Computed values

PBEsol+DMFT predicts that an intermetallic Fe2IrRh6(001) slab in C2/m (6.4 Å thick film) has a largest screened d-shell local moment in the paramagnetic phase of 2.756 Bohr magnetons and a largest unscreened (instantaneous) d-shell local moment of 2.953 Bohr magnetons.
HSE06 gives Ni_{Co} in tantalum cobalt silicide Ta2CoSi2 in C2/m (1/6 substitution) a density of states within about 0.4 eV of the Fermi energy of 0.313 states/eV per atom.
PET-OMat-S (machine-learned potential) predicts that neutral V_{P} (next to 2 Ga and 2 In) in In3GaP2Sb2 in Pm (supercell size: 32 atoms, reference: pure elements) has an E_f of 1.03 eV.
SOGGA11 predicts that Ag7AuAlGeSb in Cm has a ΔHf of -0.02 eV/atom.
r2SCAN+SOC gives a Ti4C3Bi(11-20) slab in R-3m (4.7 Å thick film) a WF of 3.85 eV.
LAK gives an intermetallic NaSrBi(10-10) slab in P-62m (21.6 Å thick film) a valence band maximum below the vacuum level of 3.05 eV.
r2SCAN gives In8Al4P6SbAs5 in Cm an average distance d_avg from As to the 4 nearest atoms of 2.582 Å and an average distance d_avg from Sb to the 4 nearest atoms of 2.729 Å.
BEEF-vdW gives Sb substituting for Ta (site 1 of 3) in TaSe2 in P-6m2 (1 in 12) a density of states within about 0.4 eV of the Fermi energy of 0.625 states/eV per atom.